{"compound": "GaAl₃In₄Se₄Te₄", "system": "2D sheet", "method": "GGA-PBE", "remark": "doubtful", "E_vac − E_CBM [eV]": 4.6}
{"compound": "Pt₄Se₇Te", "system": "2D sheet", "method": "GGA-PBEsol", "remark": "doubtful", "E_vac − E_CBM [eV]": 4.9}
{"compound": "SnSi₅", "space_group": "Imm2, #44", "system": "(010) surface plane, 5.9-Å-thick slab passivated with hydrogen", "method": "HSE06@PBE", "E_vac − E_CBM [eV]": 2.9}
{"compound": "B1 MgO", "system": "(001) surface plane, d_slab = 6.2 Å", "method": "GGA-PBE", "E_vac − E_CBM [eV]": 1.6, "experimental value": "MgO (rocksalt, Fm-3m): electron affinity = 0.85 eV (300 K)"}
{"compound": "Si₃GeSn₂", "space_group": "Cm, #8", "system": "(010) surface plane, 4.1-Å-thick slab passivated with hydrogen", "method": "r²SCAN", "E_vac − E_CBM [eV]": 3.1}
{"compound": "AlGaNP", "space_group": "P3m1, #156", "system": "(112̄0) surface plane, d_slab = 5.2 Å", "method": "DFT-LDA", "E_vac − E_CBM [eV]": 4.5}
{"compound": "GeSi₂", "space_group": "C2/m, #12", "system": "(100) surface plane, 11.7-Å-thick slab passivated with hydrogen", "method": "HSE", "E_vac − E_CBM [eV]": 3.3}
{"compound": "InGa2AlSb4", "space_group": "R3m", "system": "(11-20) surface, 4.4 Å film", "method": "GGA-PBEsol", "E_vac − E_CBM [eV]": 3.8}
{"compound": "Ga₂InP₂Sb", "space_group": "I4̄m2, #119", "system": "(100) surface plane, d_slab = 4.1 Å", "method": "GGA-PBEsol", "E_vac − E_CBM [eV]": 4.0}
{"compound": "Cd₂MgSeTe₂", "space_group": "P3m1, #156", "system": "(112̄0) surface plane, d_slab = 6.7 Å", "method": "DFT-LDA", "E_vac − E_CBM [eV]": 4.0}
{"compound": "SiGe", "space_group": "Pmma, #51", "system": "(100) surface plane, 15.8-Å-thick slab passivated with hydrogen", "method": "GGA-PBE", "E_vac − E_CBM [eV]": 3.7}
{"compound": "Cu2GeSe3", "space_group": "Cc", "system": "(010) surface, 11.9 Å film", "method": "r²SCAN", "E_vac − E_CBM [eV]": 4.6}
{"compound": "InGa3Te2SeS", "system": "sheet", "method": "HSE", "remark": "doubtful", "E_vac − E_CBM [eV]": 3.9}
{"compound": "SnGeS2Se2", "system": "sheet", "method": "PBE+D3(BJ)", "E_vac − E_CBM [eV]": 5.4}
{"compound": "AlBi₂TiO₆", "space_group": "R3̄, #148", "system": "(112̄0) surface plane, d_slab = 11.1 Å", "method": "DFT-LDA", "E_vac − E_CBM [eV]": 4.1}
{"compound": "TaVO5", "space_group": "P21/m", "system": "(010) surface, 5.6 Å film", "method": "rSCAN", "E_vac − E_CBM [eV]": 4.9}
{"compound": "chalcopyrite CuAlS2", "space_group": "I-42d", "system": "(110) surface, 7.5 Å film", "method": "GGA-PBE", "E_vac − E_CBM [eV]": 3.7}
{"compound": "CaPbTe2", "system": "(11-20) film, about 9 Å thick ({110} on the underlying cubic axes)", "method": "GGA-PBEsol", "E_vac − E_CBM [eV]": 3.3}
{"compound": "Hg₃S₂Te", "space_group": "P3m1, #156", "system": "(112̄0) surface plane, d_slab = 6.6 Å", "method": "GGA-PBEsol", "E_vac − E_CBM [eV]": 4.5}
{"compound": "W2MoS5Se", "system": "sheet", "method": "GGA-PBE", "remark": "doubtful", "E_vac − E_CBM [eV]": 4.1}
{"compound": "Al₂InPAs₂", "space_group": "Imm2, #44", "system": "(100) surface plane, d_slab = 4.1 Å", "method": "GGA-PBE", "E_vac − E_CBM [eV]": 3.6}
{"compound": "Hg5STe4", "space_group": "Imm2", "system": "(100) surface, 9.1 Å film", "method": "PBE+D3", "E_vac − E_CBM [eV]": 4.0}
{"compound": "CuPt-ordered Ga₂AsSb", "system": "(112̄0) surface plane, d_slab = 8.5 Å", "method": "GGA-PBE", "E_vac − E_CBM [eV]": 4.0}
{"compound": "AlGaO₃", "space_group": "Pmn2₁, #31", "system": "(100) surface plane, d_slab = 6.1 Å", "method": "GGA-PBEsol", "remark": "doubtful: the cells may differ in a second way, such as a distortion that only some of them made, so their differences needn't come from the stated change", "E_vac − E_CBM [eV]": 4.1}